r2SCAN run on PdZrF6 (space group R-3) (remark: without LO-TO splitting) finished: maximum zone-center phonon frequency (no LO-TO splitting) = 638 1/cm
PBEsol run on Y2Pt3PdSi2 (space group P3m1) (remark: without LO-TO splitting) finished: maximum zone-center phonon frequency (no LO-TO splitting) = 293 1/cm
PBEsol run on Ge6SiC (space group R3m), +0.5% uniaxial strain along [0001] (remark: without LO-TO splitting) finished: maximum zone-center phonon frequency (no LO-TO splitting) = 722 1/cm
PBEsol run on Mo3Ir2Cu3 (space group Amm2) (remark: without LO-TO splitting) finished: maximum zone-center phonon frequency (no LO-TO splitting) = 241 1/cm
SevenNet-0 (machine-learned potential) run on MgBe2ZnS4 (space group P-42m), ε_biax = -1% in the (001) plane (remark: without LO-TO splitting) finished: maximum zone-center phonon frequency (no LO-TO splitting) = 528 1/cm
PBEsol run on VFeF6 (space group R-3), ε_biax = -2% in the (0001) plane (remark: without LO-TO splitting) finished: maximum zone-center phonon frequency (no LO-TO splitting) = 556 1/cm
PET-MAD-S 1.6 (machine-learned potential) run on Ag2MgI4 (space group P-42m) (remark: without LO-TO splitting) finished: maximum zone-center phonon frequency (no LO-TO splitting) = 259 1/cm
r2SCAN run on CrB-type YSi (space group Cmcm), -3% uniaxial strain along [010] (remark: without LO-TO splitting) finished: maximum zone-center phonon frequency (no LO-TO splitting) = 356 1/cm
PBEsol run on Zn3HgS3Te (space group Pmm2), cell parameters taken from Cd3HgS3Te (remark: without LO-TO splitting) finished: maximum zone-center phonon frequency (no LO-TO splitting) = 240 1/cm
PBEsol run on Ge4As7N (space group R3) (remark: without LO-TO splitting) finished: maximum zone-center phonon frequency (no LO-TO splitting) = 481 1/cm
HSE06 run on ScIn3GaN5 (space group R3m), (0001) in-plane biaxial strain of -2.25%, no out-of-plane cell relaxation (remark: without LO-TO splitting) finished: maximum zone-center phonon frequency (no LO-TO splitting) = 737 1/cm
r2SCAN run on Cs3Rb5Se4 (space group Pm) (remark: without LO-TO splitting) finished: maximum zone-center phonon frequency (no LO-TO splitting) = 118 1/cm